Calculated properties

Calculations on a lone Si ad-atom directly on TaC(100), with no layer in between with RPBE (remark: not checked against measurements) yield an adsorption energy from the free atom (negative if bound) of -4.048 eV.

With RPBE, we obtain for Mo/Ag(111) (single adatom, 1.5% biaxial tensile strain) (remark: the same calculation in r2SCAN+rVV10 missed its lab check on metal adatoms) an adsorption energy from the free atom (negative if bound) of -1.447 eV.

Calculations on one adsorbed Bi atom on an Al(100) substrate with DFT-PBEsol (remark: the same calculation in r2SCAN+rVV10 missed its lab check on metal adatoms) yield an adsorption energy from the free atom (negative if bound) of -3.668 eV.

With rev-vdW-DF2, we obtain for Ge_1/α-Al2O3(0001) (adatom on the bare support) (remark: not checked against measurements) an adsorption energy from the free atom (negative if bound) of -2.093 eV.

With RPBE, we obtain for a lone Pt adatom on Pt(111) strained biaxially by +3% (remark: the same calculation in r2SCAN+rVV10 missed its lab check on metal adatoms; the program warned about an electronic state) an adsorption energy from the free atom (negative if bound) of -4.233 eV.

Calculations on the Mo monomer on Ta(110) with a quarter of the first-layer atoms replaced by Ge with r2SCAN+rVV10 (remark: this method missed its lab check on metal adatoms; the adatom is metastable, as it's lower once it enters or rearranges the surface; the clean slab's structure differs between functionals; the added element's arrangement is assumed) yield an adsorption energy from the free atom (negative if bound) of -4.965 eV.

With RPBE, we obtain for an individual cobalt atom adsorbed on the (111) surface of gold under an equibiaxial compressive strain of 1.5% (remark: the same calculation in r2SCAN+rVV10 missed its lab check on metal adatoms) an adsorption energy from the free atom (negative if bound) of -2.254 eV.

Calculations on one adsorbed Ni atom on an Os(0001) substrate with r2SCAN+rVV10 (remark: this method missed its lab check on metal adatoms) yield an adsorption energy from the free atom (negative if bound) of -4.437 eV.

Calculations on one adsorbed Au atom on an Re(0001) substrate with DFT-PBEsol (remark: the same calculation in r2SCAN+rVV10 missed its lab check on metal adatoms) yield an adsorption energy from the free atom (negative if bound) of -3.834 eV.

Calculations on one adsorbed Y atom on an Cu(111) substrate with RPBE (remark: the same calculation in r2SCAN+rVV10 missed its lab check on metal adatoms) yield an adsorption energy from the free atom (negative if bound) of -3.423 eV.

Calculations on Ti/Ni(111) (single adatom, 1.5% biaxial tensile strain) with RPBE (remark: the same calculation in r2SCAN+rVV10 missed its lab check on metal adatoms) yield an adsorption energy from the free atom (negative if bound) of -4.908 eV.

Calculations on a single Si adatom on Rh(111) with RPBE (remark: not checked against measurements) yield an adsorption energy from the free atom (negative if bound) of -5.331 eV.

With rev-vdW-DF2, we obtain for a single Ni adatom on clean Si(100)-p(2×2) with buckled dimers (remark: the same calculation in r2SCAN+rVV10 missed its lab check on metal adatoms; the adatom is metastable, as it's lower once it enters or rearranges the surface; it lies within the top layers, so is no ordinary adatom; the program warned about an electronic state) an adsorption energy from the free atom (negative if bound) of -4.193 eV.

With DFT-PBEsol, we obtain for one adsorbed In atom on an W(110) substrate (remark: the same calculation in r2SCAN+rVV10 missed its lab check on metal adatoms) an adsorption energy from the free atom (negative if bound) of -3.367 eV.

Calculations on a single Fe adatom on monolayer MoSe2 with DFT-PBEsol (remark: the same calculation in r2SCAN+rVV10 missed its lab check on metal adatoms) yield an adsorption energy from the free atom (negative if bound) of -2.404 eV.

With DFT-PBEsol, we obtain for a single Mo adatom on monolayer 1T-ZrS2 (remark: the same calculation in r2SCAN+rVV10 missed its lab check on metal adatoms) an adsorption energy from the free atom (negative if bound) of -5.114 eV.